Simulation summary

InAlNSb(11-20) surface (P3m1), 9.7 Å slab by DFT-PBEsol -> mean nearest-neighbour distance 2.113 Å, distance between the top and bottom atomic planes of the slab 9.138 Å, smallest interatomic separation 1.792 Å
2H-molybdenum(IV) telluride, atomically thin sheet, 1 monolayer by LDA (VWN) -> CBM effective mass 0.53 m0
Ga2AsSb (P3m1), (11-20) surface, 4.2 Å film by DFT-PBE -> mean nearest-neighbour distance 2.493 Å, distance between the top and bottom atomic planes of the slab 2.902 Å, smallest interatomic separation 2.444 Å
Pt6ZnAl (P4/mmm) by DFT-PBE -> N(E) within ~0.4 eV of E_F 0.676 states/eV per atom
SnGe5C6 (Cm) by DFT-r2SCAN -> calculated density 6.078 g cm⁻³, mean nearest-neighbour distance 1.986 Å, a-axis lattice constant 17.10 Å, b lattice parameter 3.289 Å, cell parameter along the c axis 5.706 Å, ∠(a, c) of the conventional cell 109.4 deg
TiSnPt2S2Se6 (Cm) by LAK (remark: doubtful: it includes the strain energy of another functional's geometry) -> ΔE_f -0.58 eV atom⁻¹
LiCaCu4 (Cmmm), biaxially strained by +0.5% in the (100) plane ({11-20} in parent hexagonal indices) by DFT-PBE -> b lattice parameter 9.297 Å, cell parameter along the c axis 4.195 Å
InSbSe3 (R3m) by PBE+D3(BJ) -> wavenumber of the lowest-lying optical phonon at the Brillouin zone centre (negative if imaginary) 47.90 cm⁻¹
GaAl2Sb3 (P3m1), Si substituting for Ga (SiGa) (site 1 of 2), substituted fraction x = 1/6 by DFT (LDA) (remark: doubtful) -> M_tot per cell 0.130 μB, maximum spin magnetic moment on a single atom 0.022 μB
TaMoN2(11-20) surface (P3m1), 4.6 Å slab by DFT-PBE (remark: doubtful: it includes the strain energy of another functional's geometry) -> surface formation energy 1.27 J/m2
TiNbGe2(0 1 0) surface (Cmmm), 4.7 Å slab by DFT-PBEsol -> work function 3.86 eV
double perovskite barium yttrium niobate(1 1 0) surface, 5.9 Å slab by DFT-PBEsol -> electron affinity χ 2.69 eV